According to GW (G0W0@r2SCAN), orthorhombic Na<sub>2</sub>SeO<sub>4</sub> (No. 70) has a calculated band-gap energy of 7.47 eV.

According to HSE, trigonal RbInGa<sub>2</sub>Cl<sub>8</sub> (No. 147) has a calculated band-gap energy of 4.51 eV.

According to HSE, orthorhombic GaSiF<sub>5</sub> (No. 71) has a calculated band-gap energy of 4.91 eV.

Measurements on Cu2ZnSiTe4 (I-42m) find a band gap of 1.47 eV (stannite, 300 K, direct). According to HSE, stannite-type Cu<sub>2</sub>ZnSiTe<sub>4</sub> has a calculated band-gap energy of 1.04 eV.

At the HSE level, triclinic SnSb<sub>2</sub>Se<sub>5</sub> (No. 1) shows a calculated band-gap energy of 2.07 eV.

According to r²SCAN, rhombohedral K<sub>3</sub>Cu<sub>3</sub>P<sub>2</sub> (No. 166) has a calculated band-gap energy of 1.45 eV.

According to HSE, CsCoScTe3 (Cmcm) has a calculated band-gap energy of 1.60 eV.

At the r2SCAN+rVV10 level, orthorhombic C<sub>2</sub>H<sub>10</sub>BGa (No. 19) shows a calculated band-gap energy of 5.78 eV.

At the r²SCAN level, trigonal MgCu<sub>2</sub>In<sub>2</sub> (No. 164) shows a calculated band-gap energy of 0.00 eV.

According to HSE, Rb4Na2BiSb (P-6m2) has a calculated band-gap energy of 0.58 eV.

According to HSE, Fr2Se4U (I4/mmm, No. 139) has a calculated band-gap energy of 0.93 eV.

According to HSE, monoclinic Rb<sub>2</sub>NaBiCl<sub>6</sub> (No. 14) has a calculated band-gap energy of 4.83 eV.

According to HSE, monoclinic FeMo<sub>2</sub>S<sub>4</sub> (No. 15) has a calculated band-gap energy of 1.11 eV.

According to HSE, monoclinic CdAl<sub>2</sub>Br<sub>8</sub> (No. 12) has a calculated band-gap energy of 4.35 eV.

At the HSE level, orthorhombic AuInSn (No. 62) shows a calculated band-gap energy of 0.00 eV.

In experiments on Y2Mo3O12 (phase not stated), the optical gap is 4.1 eV (undoped, sol-gel sample, absorbs water, optical absorption). According to HSE, tetragonal Y<sub>2</sub>Mo<sub>3</sub>O<sub>12</sub> (No. 113) has a calculated band-gap energy of 5.03 eV.

At the r²SCAN level, YPt9Sb2 (P4/mmm) shows a calculated band-gap energy of 0.00 eV.

According to r²SCAN, monoclinic Ca<sub>3</sub>Nd<sub>2</sub>UN<sub>6</sub> (No. 12) (remark: 4f levels left out) has a calculated band-gap energy of 1.54 eV.

According to HSE, AgSc(SeO4)2 (R-3) has a calculated band-gap energy of 4.63 eV.

At the r²SCAN level, monoclinic AuInGa<sub>4</sub> (No. 12) shows a calculated band-gap energy of 0.00 eV.

According to r²SCAN, tetragonal ScZr<sub>2</sub>Al (No. 139) has a calculated band-gap energy of 0.00 eV.

At the HSE level, rhombohedral K<sub>2</sub>Ti(IO<sub>3</sub>)<sub>6</sub> (No. 148) shows a calculated band-gap energy of 4.01 eV.

According to HSE, marcasite-type NiSe2 (Pnnm) has a calculated band-gap energy of 1.57 eV.

At the HSE level, monoclinic CsRbCdPb (No. 11) shows a calculated band-gap energy of 0.54 eV.